Computed values

formula	case	method	remark	oxygen 1s core-level binding energy minus its mean value in the film without defects [eV]
amorphous Ga-Zn oxide (Ga:Zn = 5:1)	O atom (neighbours Ga at 1.91 Å (which has 4 O), Ga at 1.92 Å (4 O), Ga at 1.95 Å (5 O); 1.63 Å from the defect) at an O vacancy (charge +2; the missing O was bonded to 2 Ga and 1 Zn; nearest metals Ga at 1.8 Å, Zn at 2.4 Å, Ga at 2.5 Å, Ga at 3.2 Å and Ga at 3.5 Å)	LAK ΔSCF on r2SCAN geometries	not checked against measurements; a learned potential made the glass; without the cell's charged background, about 0.2 eV higher per unit of positive charge	0.53
amorphous In-Ga-Zn oxide (In:Ga:Zn = 1:4:1)	O atom (neighbours Ga at 1.88 Å (which has 4 O), Ga at 1.95 Å (5 O), Ga at 1.96 Å (4 O); 3.83 Å from the defect) at an O vacancy holding one H (charge +1; as H on metal; the missing O was bonded to 2 Ga and 1 Zn; nearest metals Ga at 1.7 Å, Ga at 2.2 Å, Zn at 2.7 Å, Ga at 2.9 Å and Ga at 3.5 Å)	LAK ΔSCF on r2SCAN geometries	not checked against measurements; a learned potential made the glass; without the cell's charged background, about 0.2 eV higher per unit of positive charge	0.80